First-principles data

According to PBEsol+SOC, MgCu (Pm-3m) has a near-Fermi-level density of states (DOS, window half-width ≈ 0.2 eV) of 0.298 states/eV per atom and a mean Fermi velocity ⟨vF⟩ of 11.61 10⁵ m/s.

At the LDA level, a two-dimensional structure of V2WS6 shows a near-Fermi-level density of states (DOS, window half-width ≈ 0.2 eV) of 0.568 states/eV per atom and a maximum spin magnetic moment on a single atom of 0.000 μ_B.

According to LAK, Pd3Si2 (P-6m2) (remark: doubtful: it relaxed to a cell whose proportions differ from the given one's by over 8%) has a near-Fermi-level density of states (DOS, window half-width ≈ 0.2 eV) of 0.357 states/eV per atom.

According to PBEsol, In2GaAs2Sb (I4mm) (remark: doubtful) has a near-Fermi-level density of states (DOS, window half-width ≈ 0.2 eV) of 0.570 states/eV per atom.

According to PBE, TiScLa2O6 (P4/mmm) (under 1.5 GPa pressure) has a near-Fermi-level density of states (DOS, window half-width ≈ 0.2 eV) of 0.484 states/eV per atom and a spin polarization around the Fermi energy of 18.18 %.

According to revPBE+D3(BJ), Ga (I-43d) ((111) biaxial strain, ε = -0.5%) has a near-Fermi-level density of states (DOS, window half-width ≈ 0.2 eV) of 0.398 states/eV per atom.

At the LDA (VWN) level, Al2NiTi (Fm-3m) (under 4.5 GPa pressure) shows a near-Fermi-level density of states (DOS, window half-width ≈ 0.2 eV) of 1.013 states/eV per atom and a mean Fermi velocity ⟨vF⟩ of 2.096 10⁵ m/s.

According to PBEsol, In3GaP4 (Pmmm) (at 3 GPa) (remark: doubtful) has a near-Fermi-level density of states (DOS, window half-width ≈ 0.2 eV) of 0.371 states/eV per atom.